{"compound": "Cl2·2H2O", "space_group": "C2, #5", "method": "r²SCAN+D4", "ρ [g/cm³]": 1.59, "E_compound − E_competing phases [meV/atom]": 28}
{"compound": "Ba4Fe2Te4Br5", "space_group": "I4/m", "method": "r²SCAN+rVV10", "theoretical energy band gap [eV]": 0.68}